Crystal & Functional & γ_int [J/m²] \\
\hline
V on CdTe(001) & DFT (r2SCAN) & 0.73 \\
PdGa5 contact on zinc oxide (10-10) & DFT (r2SCAN) & 0.41 \\